Simulation summary

Cr₂CoGe (110) (space group F4̄3m), 8.1 Å film
functional: DFT-PBEsol
remark: doubtful
net spin moment: 0.03 μB per atom

BaCu₂InSe₂S₂ (space group Fmm2)
functional: DFT (r2SCAN)
density of electronic states g(E) within roughly 0.4 eV on either side of the Fermi level: 0.336 states/eV per atom
ΔE_mix vs. I4̄2m BaCu₂InS₄ and I4̄2m BaCu₂InSe₄: 11.78 meV atom⁻¹

Nb3Ir4Zn (space group P4/mmm), (110) surface, 6.1 Å film
functional: HSE12
density of electronic states g(E) within roughly 0.2 eV on either side of the Fermi level: 0.598 states/eV per atom

Mg₅CuO₆ (space group C2/m)
functional: r²SCAN+rVV10
highest spin magnetic moment among all atomic sites: 0.681 μB

InAlSe₂ (space group P1̄)
functional: DFT-PBEsol
V/N: 25.9 Å³/atom

CrAl (100) (space group P4/nmm), 11.9 Å film
functional: DFT (r2SCAN)
average nearest-neighbor distance: 2.439 Å
slab thickness d between the centres of the outermost atoms: 10.79 Å
separation of the closest pair of atoms: 2.185 Å

LiB₆C (space group Amm2)
functional: DFT-PBEsol
a: 4.687 Å
b-axis lattice constant: 8.964 Å
lattice constant c: 5.630 Å
ρ: 2.353 g/cm3
average nearest-neighbor distance: 1.723 Å
average distance from Li to its 12 nearest neighbors: 2.367 Å

V₅Cr (100) (space group Cmmm), 4.1 Å film
functional: DFT (LDA)
remark: doubtful: it includes the strain energy of another functional's geometry
surface energy γ: 2.87 J/m²

In4SbSe3 (space group I4/mmm), (100) surface, 8.8 Å film
functional: DFT (r2SCAN)
work function Φ: 4.28 eV

Cr2AuSe4 (space group Fd-3m)
functional: PBEsol+DMFT
largest screened d-shell local moment in the paramagnetic phase: 3.113 μB
largest instantaneous d-shell magnetic moment: 3.359 μB

Sr4S3 (space group R-3m), (10-11) surface, 3.6 Å film
functional: DFT-PBEsol
surface energy γ: 0.65 J/m²

MgScAu₂ (space group P6₃/mmc), neutral Mg vacancy, 32-atom cell, from the pure elements
functional: hybrid DFT (HSE06)
remark: doubtful: it includes the strain energy of another functional's geometry
formation enthalpy: 1.87 eV

AgCu₂ (space group I4/mmm), neutral Ag vacancy, 27-atom cell, Cu-rich
functional: hybrid DFT (HSE06)
remark: doubtful: it includes the strain energy of another functional's geometry
formation enthalpy: 0.94 eV

TbTiSi (100) (space group P4/nmm), 6.0 Å film
functional: DFT-PBEsol
computed bandgap: 0.00 eV

CuAlGe (110) (space group F4̄3m), 4.1 Å film
functional: DFT (LDA)
density of electronic states g(E) within roughly 0.2 eV on either side of the Fermi level: 0.314 states/eV per atom

M'-gadolinium tantalate
functional: HISS
computed maximum bandgap in the neighbourhood of the Fermi energy: 6.576 eV
computed occupied-unoccupied gap: 6.576 eV
highest spin magnetic moment among all atomic sites: 6.936 μB